{"compound": "IrWO4", "space_group": "I4_1md", "method": "DFT-r2SCAN", "remark": "doubtful: the cell and its end members may not have kept one structure", "energy of mixing from IrO2 and WO2 in the P42/mnm structure [meV/atom]": -40.58}